HSE06 at r²SCAN's lattice run on cubic Y₂O₃ (space group Ia3̄), F-H pair (F_O–Hᵢ), C1 geometry, q = 0 finished: bond length H-Y (the shortest at the defect, 80-site cell, one k-point) = 2.180 Å, mean distance from F to 2 Y neighbours (for the defect's F, 80-site cell, one k-point) = 2.374 Å